Calculated properties

We ran r2SCAN + SOC on (NH4)2Si(NH3)S3·2NH3 (space group P-1) and found that its valence spin splitting is 0.00 meV, its valence spin splitting coefficient α is 0.00 eV Å, its conduction spin splitting is 0.00 meV and its conduction spin splitting coefficient α is 0.00 eV Å. We ran DFT-r2SCAN on Zn6Ag2Pd (space group P-62m) and found that its nearest neighbours (Pd–Zn) is 2.61 Å and its nearest neighbours (Ag–Zn) is 2.64 Å. When CoCuF4 (space group Cmmm) is calculated with r2SCAN+U, the distance to the next valence band of its spin is 1.07 eV and the distance to the valence top of the other spin is 0.36 eV. We ran DFT-r2SCAN on RuBe2 (space group P63/mmc) and found that its electrons per atom (filled shells, Ru 4d) is 7.1 and its band centre from the Fermi level (filled shells, Ru 4d) is -3.19 eV.